crystal  space group  system  method  remark  result
an extra Ag atom in amorphous InGaZnO4  -  charge +2, mean over cells  r²SCAN  a learned potential made the glass  Bader charge of Ag in the initial-state minimum before the hop 0.93 e; total spin magnetic moment at the initial NEB endpoint 1 Bohr magnetons; nearest-neighbour distance of Ag in the initial state of migration 2.10 Å; host strain energy at the start of the migration path 2.00 eV
one additional Ag atom in an sp²-bonded amorphous BN network  -  net charge +1, mean of the cells  r²SCAN  the glass is a bond-switching model  atoms-in-molecules charge of Ag at the migration TS 0.58 e; saddle-point net spin moment for migration 0.0 Bohr magnetons; nearest-neighbour distance of Ag at the migration saddle point 2.23 Å; E_strain of the glass (transition state of migration) -1.69 eV
tetragonal Ta4N3  I4/mmm  interstitial Ag diffusion, NaCl-derived structure with ordered structural vacancies  r²SCAN  -  Q_B(Ag, TS) from Bader charge analysis -0.75 e; local magnetic moment on Ag in the transition state 0 Bohr magnetons; transition-state relaxation volume 21.3 Å3; nearest silver-tantalum distance at the transition state 2.28 Å; nearest silver-nitrogen distance at the transition state 2.56 Å
tetragonal TiTaN2  I4_1/amd  Ag diffusing by the vacancy mechanism, alloy with ordered site occupancy, diffusing atom at a N lattice site, forming a pair with a missing N atom  r²SCAN  -  Q_B(Ag, TS) from Bader charge analysis -0.87 e; local magnetic moment on Ag in the transition state 0 Bohr magnetons; transition-state relaxation volume 19.8 Å3; nearest silver-nitrogen distance at the transition state 2.36 Å; nearest silver-titanium distance at the transition state 2.36 Å; nearest silver-tantalum distance at the transition state 2.46 Å
HfZrO4  Pc  Ag at the Hf position, polar orthorhombic phase, Hf and Zr in alternate (001) planes, charge -1, atom: Ag with 6 O at 2.02 to 2.58 Å, part of the defect  r²SCAN  -  ground-state Bader charge of Ag 1.20 e
interstitial Ag in amorphous Ni60Nb40  -  initial guess: largest voids, structure relaxed, mean across sites  r²SCAN  a learned potential made the glass  Bader charge of Ag at the saddle point of the lowest-barrier hop -0.51 e; Bader volume of Ag at the saddle point of the lowest-barrier hop 16.6 Å3; μ(Ag) at the saddle point, lowest-barrier hop 0 Bohr magnetons; d_min(Ag–X), X = any atom, at the lowest-energy-barrier saddle point 2.41 Å
cubic Rh  Fm-3m  decohesion at a (111) layer of silver atoms substituting for rhodium, Ag in the uncleaved crystal, Ag areal density 4.0 nm⁻², i.e. 1 per 4 primitive 2D cells, uncharged cell, interlayer spacing 2.19 Å at the cut  r²SCAN  r2SCAN probably overstates the clean faces' magnetism  Ag Bader charge 0.10 e; minimum Ag-Rh distance 2.687 Å; expansion perpendicular to the sheet 0.08 Å
clean Ag(111) surface  -  surface Ag atom (bonded to 9 Ag, and to Mo of the adsorbate; 0.2 Å below the adsorbate-free surface's top heavy atom) beside the adsorbed product of the step MoCl5 → MoCl4* + Cl*, coverage 0.87 × 10¹⁴ cm⁻²  r²SCAN on r²SCAN+rVV10 geometries  may be in another magnetic state; the product may have lower forms  Bader charge on Ag in the ground state -0.08 e; net Bader charge of the core-ionized silver atom, core-hole charge included 0.34 e
cubic Ir  Fm-3m  decohesion at a (111) layer of silver atoms substituting for iridium, Ag in the uncleaved crystal, Ag areal density 3.91 nm⁻², i.e. 1 per 4 primitive 2D cells, uncharged cell, interlayer spacing 2.22 Å at the cut  r²SCAN  -  Ag Bader charge 0.24 e; minimum Ag-Ir distance 2.718 Å; expansion perpendicular to the sheet 0.06 Å